Calculated properties

Pd(001)/BeAl2O4(100) interface by r2SCAN+rVV10 with HSE06 band edges → φBn 5.70 eV
P-3m1 Ca(OH)2(0001) on Fm-3m Cu(100) by r2SCAN+rVV10 (remark: this method missed its lab check) → out-of-plane static dielectric constant of the film material (bulk value) 4.34, optical permittivity ε_opt of the film material (bulk crystal, along the film normal) 2.49
tetragonal AgInS2(101) on top of rhombohedral InSe(0001) by r2SCAN+rVV10 with HSE06 band edges → valence band offset ΔEv (positive if lower in InSe) -0.37 eV, conduction band offset ΔEc (positive if lower in InSe) -0.04 eV
F-43m YPtSb(100) on Pm-3m Mg3NF3(100) by r2SCAN+rVV10 → ideal work of separation 0.85 J m⁻², closest atomic contact across the interface 2.13 angstrom, interface dipole 1.02 eV
interfacial In occupying the Si site in the C54-TiSi2(010)/Si(001) contact, sheet concentration of 1.35×10¹⁴ atoms/cm² by DFT (r2SCAN) (remark: the contact is strongly strained; an idealized interface; this method failed its lab check) → relative energy E_rel on an interior Si lattice site (main interface site taken as zero) 1.61 eV, E(Si site, 7th Si atomic layer) − E(main interface site) 1.40 eV, site energy when replacing a host atom in the third silicon atomic layer, with the main interface site taken as zero 0.64 eV, energy difference ΔE (substitutional site in the 2nd Si atomic plane minus main interfacial site) 0.16 eV, relative energy E_rel on a lattice site in the 1st atomic plane of Si (main interface site taken as zero) 0.00 eV, segregation-profile energy at the Si site in the bulk-like region of C54-TiSi2, zero at the main interface site 1.45 eV
V2B3/N-terminated diamond(110) Schottky junction by r2SCAN with HSE06 band edges (remark: this method failed its lab check) → φBn 2.94 eV, φBp 2.36 eV
CsCl-type TlCl(110) grown on cubic BeSe(110) by r2SCAN+rVV10 → ideal work of separation 0.64 J m⁻², closest atomic contact across the interface 2.11 angstrom, interface dipole -1.93 eV
Td-WTe2(001) on cubic GaN(110) by r2SCAN+rVV10 with HSE06 band edges (remark: this method failed a lab check: a barrier's change between two metals on one substrate) → φBn 1.35 eV, φBp 1.65 eV
Pt(100)/1L-α-In2Se3 (tetrahedral In down) contact by r2SCAN+rVV10 with HSE06 band edges (remark: the sheet didn't stay whole; this method failed a lab check: a barrier's change between two contacts, against spectra) → φBn 0.30 eV, φBp 1.238 eV
V2B3/Ge(111) Schottky junction by DFT (r2SCAN) → interface energy per unit area 1.75 J m⁻²
fcc Rh(111) grown on SiO2(100) [I-42d] by r2SCAN+rVV10 → closest atomic contact across the interface 2.08 angstrom
LaPb3/ZnO(10-10) Schottky junction by r2SCAN with HSE06 band edges (remark: this method failed its lab check) → φBn -0.11 eV, φBp 2.61 eV
hexagonal Ti(0001) grown on hexagonal WSe2(0001) by r2SCAN+rVV10 → closest atomic contact across the interface 2.56 angstrom, interface dipole 0.43 eV
interface of K0.5Ag0.5NbO3 with KTaO3 (substrate: KTaO3(001)) by a dielectric-dependent hybrid + SOC → valence band offset ΔEv (positive if lower in KTaO3) 0.463 eV, calculated bandgap of K0.5Ag0.5NbO3 2.712 eV, calculated bandgap of KTaO3 3.775 eV
bilayer with WTe2 on top of WS2 by r2SCAN+rVV10 with HSE06 band edges → conduction band offset ΔEc (positive if lower in WS2) 0.187 eV
interface of InAlAs (87.5% In) with GaSb (substrate: GaSb(110)) by HSE06 + SOC → conduction band offset ΔEc (positive if lower in In0.875Al0.125As) 0.825 eV, valence band offset ΔEv (positive if lower in GaSb) -0.636 eV, calculated bandgap of In0.875Al0.125As 0.404 eV, calculated bandgap of GaSb 0.593 eV
interface of InP with In0.5Al0.5As0.5P0.5 (substrate: GaP0.5625Sb0.4375(001)) by HSE06 + SOC → conduction band offset ΔEc (positive if lower in InP) 0.497 eV, valence band offset ΔEv (positive if lower in In0.5Al0.5As0.5P0.5) 0.088 eV, calculated bandgap of InP 1.416 eV, calculated bandgap of In0.5Al0.5As0.5P0.5 2.001 eV
VCoSi/AlN(10-10) Schottky junction by DFT (r2SCAN) → interface energy per unit area 3.09 J m⁻²
P63/mcm Ti5Si3(10-11) on P4mm PbTiO3(100) by r2SCAN+rVV10 (remark: this method failed a lab check: work of separation) → ideal work of separation 2.78 J m⁻²
interface of β-AlIn0.5Ga0.5O3 with β-Ga2O3 (substrate: β-Ga2O3(001)) by a dielectric-dependent hybrid + SOC (remark: this method failed a lab check: barrier for holes) → valence band offset ΔEv (positive if lower in β-Ga2O3) 0.065 eV
cubic CuCl(110) on top of rock-salt MgO(100) by r2SCAN+rVV10 with HSE06 band edges → valence band offset ΔEv (positive if lower in MgO) 0.47 eV, conduction band offset ΔEc (positive if lower in MgO) -3.86 eV
Ru(0001) on YTaO4(010) (M′-fergusonite structure) by r2SCAN+rVV10 → separation between the metal and substrate slabs 2.09 angstrom
monoclinic NbSb2(20-1) grown on rhombohedral InGaZnO4(11-20) by r2SCAN+rVV10 (remark: this method failed a lab check: work of separation) → ideal work of separation 0.58 J m⁻²
cubic Fe4N(100) grown on cubic LaSe(100) by r2SCAN+rVV10 → ideal work of separation 1.91 J m⁻², closest atomic contact across the interface 2.16 angstrom, work function difference (Fe4N minus LaSe) 1.78 eV
CuZn(110)/polar orthorhombic hafnia-structured ZrO2(110) interface by r2SCAN+rVV10 with HSE06 band edges → φBn 1.98 eV
interface of ZnSSe (31.25% Se) with AlP (substrate: Al0.8125Ga0.1875P(110)) by HSE06 + SOC → valence band offset ΔEv (positive if lower in AlP) -0.359 eV, calculated bandgap of ZnS0.6875Se0.3125 2.926 eV, calculated bandgap of AlP 2.243 eV
Ir(001)/B-terminated MgB2(0001) interface by r2SCAN+rVV10 (remark: this method failed its lab check) → ideal work of separation 5.76 J m⁻², work of adhesion (capped at twice the metal surface energy) 5.76 J m⁻², Young's contact angle 52 °
LuSi/Si(110) Schottky junction, with Ag segregated at the interface by r2SCAN with HSE06 band edges (remark: this method failed its lab check) → φBn 0.52 eV, φBp 0.60 eV
largely disordered Y3Nb on amorphous Al2O3 with 2 O/nm² between them by DFT (r2SCAN) (remark: a learned potential made the glass; this method failed its lab check) → metal gate effective work function 3.268 eV
zinc-blende ZnTe(100) on top of cubic InAs(100), fit 3 by r2SCAN+rVV10 with dielectric-dependent hybrid r2SCAN band edges (remark: this method missed its lab check) → conduction band offset ΔEc (positive if lower in InAs) 2.05 eV
largely disordered NbNi/amorphous Al2O3 stack by r2SCAN with HSE06 band edges (remark: a learned potential made the glass; doubtful) → φBp 4.429 eV
Ir(111)/Sr-terminated SrHfO3(010) interface by r2SCAN+rVV10 with HSE06 band edges → φBn 2.87 eV